Compound & Space group & Case & Functional & Magnetic moment per atom [μB per atom] \\
\hline
Fe-Co-Pt-Ni compound Fe₂Co₂PtNi₃ & P4mm & under uniaxial strain of -2% in the [001] direction & DFT-PBE & 1.40 \\